Task: estimate the r²SCAN result for Ca4RhIn [P-1, No. 2].
Answer: formation enthalpy -0.42 eV per atom

Q: What does r²SCAN give for Pd6AgHg5 [P2/m, No. 10]?
A: The formation enthalpy is -0.22 eV per atom.